DFT results

| formula | space group | case | method | remark | maximum zone-center phonon frequency (no LO-TO splitting) [cm-1] |
|---|---|---|---|---|---|
| Sr2GeSiN4 | I-4 | - | r2SCAN+D3(BJ) | without LO-TO splitting | 870 |
| V5Pt | Cmmm | on the lattice of V5Ni | r2SCAN | without LO-TO splitting | 328 |
| SrCrF6 | R-3m | - | PBEsol | without LO-TO splitting | 617 |
| InAuSb2 | Pmm2 | using the InGaSb2 cell parameters | PET-OMAD-S (machine-learned potential) | doubtful: the cells may differ in a second way, such as a distortion that only some of them made, so their differences needn't come from the stated change; without LO-TO splitting | 129 |
| Ti4GaSn | P-6m2 | - | PBEsol | without LO-TO splitting | 314 |
| CaAgRhH6 | F-43m | +1.5% uniaxial strain along [001] | r2SCAN | without LO-TO splitting | 1956 |
| ScIrCoGa | F-43m | - | r2SCAN | without LO-TO splitting | 293 |
| ZnHgC4N4Se3S | P1 | - | PBEsol | without LO-TO splitting | 2168 |
| HfZrSnSe6 | P312 | -0.5% biaxial strain in the (0001) plane | rVV10 | without LO-TO splitting | 219 |
| SrMnF6 | R-3m | - | N12 | without LO-TO splitting | 622 |
| PtGeSi | P-62m | - | PBEsol | without LO-TO splitting | 329 |
| In5Ga2Sb3As4 | R3m | - | PET-OMAD-S (machine-learned potential) | without LO-TO splitting | 237 |